DFT results

| Crystal | Space group | Case | Functional | Remark | Result | measured |
|---|---|---|---|---|---|---|
| Sc2Ge2Se5 (010) surface | No. 8 | film thickness 8.2 Å | HSE06 | - | ionization potential 5.45 eV | - |
| HgCd2Te3 | No. 9 | - | GW (G₀W₀@r²SCAN) | - | theoretical bandgap 0.91 eV | - |
| SnSi6 | No. 12 | neutral silicon-site vacancy (site 5 of 6), Si-rich limit, 42-atom supercell | PBEsol | doubtful | formation energy 3.08 eV | - |
| ScCoZn | P31m | neutral Sc vacancy, 27-atom cell | HISS | - | N(E) within ~0.4 eV of EF 0.366 states/eV per atom; spin polarization near EF -1.29 %; net μ_spin per cell 11.73 μB; maximum atom-resolved spin moment 1.928 μB | - |
| GaRh2V | No. 123 | copper atom occupying a rhodium lattice site, 1 of 16 replaced | r2SCAN | - | substitution energy E_sub 1.19 eV | - |
| Hf5N2 | No. 2 | bismuth atom occupying a hafnium lattice site (site 3 of 3), 1 of 20 replaced | PBEsol | - | N(E) within ~0.4 eV of EF 0.585 states/eV per atom | - |
| In2Ga2N3As | Cm | (010) surface, 6.8 Å film | PBEsol | - | ionization potential 5.07 eV | - |
| TiFeIrGa | F-43m | Pt substituting for Ir, 1 in 8 | SCAN+rVV10 | - | theoretical occupied-unoccupied gap 0.000 eV | - |
| Ga3Sr2 (001) surface | No. 63 | film thickness 4.3 Å | r²SCAN+D3(BJ) | - | E_vac − EF 2.59 eV | - |
| Ni5ZrSi | No. 123 | neutral silicon self-interstitial, 28-atom host supercell, chemical potentials taken from the elemental phases | HSE06 | doubtful: it includes the strain energy of another functional's geometry | formation energy -0.38 eV | - |
| Ni5Cu7 | P3m1 | - | optB88-vdW | - | N(E) within ~0.4 eV of EF 0.929 states/eV per atom; spin polarization near EF -32.07 %; maximum atom-resolved spin moment 0.437 μB | - |
| Y8Sb3Te4 | No. 12 | sulfur atom occupying a tellurium lattice site (site 3 of 3), 1 of 8 replaced | r²SCAN+SOC | doubtful: it includes the strain energy of another functional's geometry | substitution energy E_sub -1.29 eV | - |
| H2CuSe2O6 | No. 14 | - | PBEsol | not the ground state | theoretical maximum bandgap in the neighbourhood of the Fermi energy 1.945 eV; theoretical occupied-unoccupied gap 0.247 eV | - |
| La4Te7 | No. 35 | - | rev-vdW-DF2 | - | N(E) within ~0.4 eV of EF 0.149 states/eV per atom | - |
| In8Te3Se4S | No. 156 | bismuth atom occupying a selenium lattice site (site 3 of 4), 1 of 12 replaced | SCAN+rVV10 | doubtful: the moment doesn't fit the electron count, so bands are partly filled on this k-mesh | net μ_spin per cell 0.555 μB; maximum atom-resolved spin moment 0.068 μB | - |
| Mg4LaZn | Pmma | neutral Mg-on-Zn antisite, 24-atom cell, from the pure elements | OFR2 | doubtful: it includes the strain energy of another functional's geometry | formation energy 0.72 eV | - |
| UPS (100) surface | No. 129 | film thickness 9.3 Å | PET-OMat-S (machine-learned potential) | - | surface energy per unit area 1.19 J/m2 | - |
| CdMg2S2Se (010) surface | No. 36 | film thickness 3.6 Å | PBEsol | - | ionization potential 6.15 eV | - |
| ZnSc4MgO8 | No. 160 | neutral scandium-site vacancy (6-fold site), 28-atom host supercell, chemical potentials taken from the elemental phases | PBEsol | - | formation energy 13.19 eV | - |
| CdMgS2 | No. 8 | - | HSE06 | - | theoretical bandgap 3.21 eV | - |
| rocksalt AlN | - | selenium atom occupying an aluminum lattice site, 1 of 27 replaced | revTPSS | - | theoretical maximum bandgap in the neighbourhood of the Fermi energy 3.007 eV; theoretical occupied-unoccupied gap 0.000 eV | undoped AlN (2H, P63mc): band gap = 6.2 eV (300 K) |
| In2Cu2SiGeSe8 | No. 5 | - | r2SCAN | - | enthalpy of formation -0.50 eV per atom | - |
| Ga3BN2P2 | P3m1 | neutral N vacancy (next to 4 Ga), 32-atom cell | HSE06 | - | N(E) within ~0.4 eV of EF 0.082 states/eV per atom | - |
| Ag2Ba (11-20) surface | No. 191 | film thickness 14.4 Å | optB88-vdW | - | E_vac − EF 3.21 eV | - |
| Cu2Ni8Co2WMo3 | No. 139 | - | PBEsol | - | net magnetization 0.31 μB/atom | - |
| NbTiHf2Si8 | No. 21 | - | rev-vdW-DF2 | - | N(E) within ~0.4 eV of EF 0.273 states/eV per atom | - |
| MnBa3N3 (0001) surface | No. 176 | film thickness 10.9 Å | r2SCAN | doubtful | net magnetization 0.14 μB/atom | - |
| ZrV2MnO6 | No. 146 | neutral manganese-on-zirconium antisite defect, periodic cell with 40 atoms | evGW0@r²SCAN | doubtful | theoretical maximum bandgap in the neighbourhood of the Fermi energy 1.053 eV; theoretical occupied-unoccupied gap 1.053 eV | - |
| In2PSb | Cm | (010) surface, 6.6 Å film | LDA | - | theoretical minimum direct band gap 0.648 eV | - |
| β-Cr2N | P-31m | Ti substituting for Cr, 1 in 18 | optB88-vdW | doubtful: it includes the strain energy of another functional's geometry | substitution energy E_sub -1.63 eV | - |
| PdCs3H5 | No. 127 | neutral cesium-site vacancy (10-fold site), periodic cell with 36 atoms | r2SCAN | - | maximum atom-resolved spin moment 0.237 μB | - |
| LiNbO3-type TaLiO3 | - | niobium atom occupying a lithium lattice site, 1 of 8 replaced | B3LYP | - | theoretical maximum bandgap in the neighbourhood of the Fermi energy 3.209 eV; theoretical occupied-unoccupied gap 1.538 eV; net μ_spin per cell 2 μB; maximum atom-resolved spin moment 0.884 μB | undoped TaLiO3 (R3c): band gap = 4.8 eV |